Computed values

clean NiAl(110) surface, B atom (in B2H5; bonded to 3 H and B, and to Ni and Al of the surface) of reacted B2H6 (split into B2H5 (on Al and Ni) and H (on Ni)), at a coverage of 1.08/nm² by PBEsol ΔSCF on r2SCAN+rVV10 geometries (remark: not checked against measurements; other products may be lower) -> B 1s core-level shift relative to B bonded to 4 H and one B in gas-phase B$_{2}$H$_{6}$ after adding the work function of the adsorbate-free surface -3.16 eV
CoAl (space group Pm$\bar{3}$m, no. 221), interstitial boron atom, B in its ground-state site, adjacent to 2 Co and 4 Al, alpha-rhombohedral boron as the reference state by r2SCAN+rVV10 on rescaled r2SCAN geometries (remark: not checked against measurements; run without spin, though r2SCAN would give the crystal moments) -> solution energy without ZPE correction 3.49 eV
gas-phase abstraction from RuCl₄ by atomic hydrogen to form RuCl₃ and HCl by transition-state theory with Eckart tunneling on ωB97M-V//ωB97X-D3(BJ) (remark: not checked against measurements; in ωB97M-V at 300 °C it's limited by collisions, so only an upper bound; a ground state's spin is unsure; needs a change of spin, so may be far slower; a far lower saddle may exist; overstated, as the saddle lies below the reactants) -> common logarithm of the quartet-path rate coefficient (cm³ molec⁻¹ s⁻¹) in the high-pressure limit (HPL) at 100 °C -8.7, common logarithm of the quartet-path rate coefficient (cm³ molec⁻¹ s⁻¹) in the high-pressure limit (HPL) at 200 °C -8.6, common logarithm of the quartet-path rate coefficient (cm³ molec⁻¹ s⁻¹) in the high-pressure limit (HPL) at 300 °C -8.6, common logarithm of the quartet-path rate coefficient (cm³ molec⁻¹ s⁻¹) in the high-pressure limit (HPL) at 400 °C -8.5
Ge(100)-(2×1):H with H–Ge–Ge–H dimers, Mo atom (in ClMoO2; bonded to 2 O and Cl, and to Ge of the surface) of the adsorbed product of the step Ge-H* + MoO2Cl2 → Ge-MoO2Cl* + HCl, at a coverage of 0.78/nm² by r2SCAN+rVV10 (remark: the product may have lower forms) -> smallest bonded Mo–O distance 1.68 Å, longest Mo-O bond distance 1.69 Å, Mo–Cl bond length 2.27 Å, length of the Mo-Ge bond to the substrate 2.57 Å, perpendicular height above the outermost heavy atom of the adsorbate-free substrate 2.1 Å
B-doped wurtzite GaN with B on 8.33% of cation sites, (0001) epitaxial film, 0% biaxial strain, alloy modeled by one Ga$_{44}$B$_{4}$N$_{48}$ SQS by r2SCAN+rVV10 -> volumetric mass density 6.077 g/cm^3, effective polar phonon frequency perpendicular to c 570 cm⁻¹, effective frequency of polar phonons polarised along c 538 cm⁻¹
isolated slab with 6 metal-atom layers built from bulk ferroelectric Pca21 HfO$_{2}$ in the (001) orientation, polar axis ∥ c, 1×2 cell (52 Å²), F⁻ added on the (+) face and O→F substitution on the (−) face, 1 each per cell by r2SCAN+rVV10 (remark: the same calculation in HSE06 missed its lab check; the k-mesh can miss a band edge) -> ionization energy from the bulk VBM at the positive polar surface 8.30 eV, ionization energy (IE) from the bulk VBM at the face with negative polarization charge 8.54 eV
gaseous Ru(dmpd), name: (2,4-dimethylpentadienyl)ruthenium by PBE0-D3(BJ)//ωB97X-D3(BJ) (remark: not checked against measurements) -> vertical ionisation energy (VIE) 5.71 eV, adiabatic ionization potential 5.55 eV, VEA 0.43 eV, adiabatic EA 0.57 eV, VDE (anion) 0.63 eV
amorphous In-Zn oxide (In:Zn = 1:1), O atom (bonded to 2 In and 1 Zn; 2.74 Å from the defect) at interstitial H (charge +1; as a hydroxyl; nearest metals Zn at 2.5 Å, Zn at 2.6 Å, Zn at 2.6 Å, Zn at 2.7 Å and Zn at 2.7 Å) by HSE06 on r2SCAN geometries (remark: such values missed their lab check; a learned potential made the glass; the structure isn't a minimum in HSE06; includes a lasting rearrangement of the glass) -> C_Q (e²qQ/h) of ¹⁷O 5.04 MHz
compacted amorphous SiO$_{2}$, one Kr atom, in the ring of 9 Si and 9 O forming one cell's limiting constriction, whose centre lies 2.16 Å from the nearest atom of the undistorted network, shortest contact 2.62 Å for Kr···O by transition-state theory on r2SCAN+rVV10 (remark: not checked against measurements; the glass is a bond-switching model; uncertain by an order of magnitude or more; a real film may be far more permeable) -> log10 permeability coefficient (mol m⁻¹ s⁻¹ Pa⁻¹) for that cell at 25 °C, dilute gas -66.9, log10 permeability coefficient (mol m⁻¹ s⁻¹ Pa⁻¹) for that cell at 200 °C, dilute gas -47.6, log10 permeability coefficient (mol m⁻¹ s⁻¹ Pa⁻¹) for that cell at 400 °C, dilute gas -37.8, log10 permeability coefficient (mol m⁻¹ s⁻¹ Pa⁻¹) for that cell at 900 °C, dilute gas -27.8
pristine Co(0001), ordered monolayer of the amine C12H27N (R-NH2 → RNH2*, R = dodecyl), 3.81 × 10¹⁴ molecules/cm², 1 per cell by optB88-vdW on rev-vdW-DF2 geometries (remark: this kind of calculation missed its lab check; such changes were mostly too negative; noisy by about 0.05 eV) -> ΔΦ -2.58 eV
nitrogen incorporated in place of oxygen in a low-density amorphous InGaZnO$_{4}$ network (mass density 5.53 g/cm³), O site coordinated by one Zn (1.82 Å), one Ga (1.90 Å) and two In (2.21, 2.49 Å) in the pristine host, Fermi level at CBM, relative to ½N$_{2}$ and ½O$_{2}$ by HSE06 (relaxed in HSE06) (remark: a learned potential made the glass; not checked against measurements, and a related check on crystals missed; one site in one model) -> E$_{f}$ (q = +1) 6.49 eV, E$_{f}$ (q = 0) 4.69 eV, E$_{f}$ (q = -1) 3.45 eV
gaseous BH3(NCMe), name: (acetonitrile)trihydridoboron by ωB97M-V without VV10//ωB97X-D3(BJ) (remark: not checked against measurements) -> mean static electronic polarisability 7.85 Å^3